Q: What does r2SCAN give for Rh2Sc3La2 (C2/m, No. 12)?
A: The resistivity–mean free path product along the worst axis is 22.1 ×10⁻¹⁶ Ω m² and the transport spin polarization is 21 %.